Simulation summary

bare (0001) face of ruthenium, reaction Ru(tmm)(CO)3 → Ru(tmm)(CO)2* + CO* (Ru(tmm)(CO)3 = tricarbonyl(trimethylenemethane)ruthenium) at a full inhibitor layer of (dimethylamino)trimethylsilane (bound by SiMe3(NMe2) → SiC5H14N* + ½ H2; 1.9 per nm²), 1.57 nm² cell by rev-vdW-DF2//r2SCAN+rVV10 (remark: not checked against measurements; the inhibitors move aside, over an unknown barrier) -> reaction energy from the separated reactants to the adsorbed products -2.27 eV
stepped 4H-SiC(0001̄) surface with bilayer steps, H-terminated except at the reaction site, reaction SiH2Cl* + H* → SiH2* + HCl(g) (elimination from an adsorbed fragment; the group's Cl leaves with the other site's H, and its Si atom bonds to that site) at two neighbouring atoms of a step's edge (Si-SiH2Cl and Si-H), 2.62 nm² cell by rev-vdW-DF2//r2SCAN+rVV10 (remark: not checked against measurements) -> reaction energy to the separated products 2.26 eV, surface reaction energy excluding product desorption 2.00 eV, desorption energy of the volatile product 0.26 eV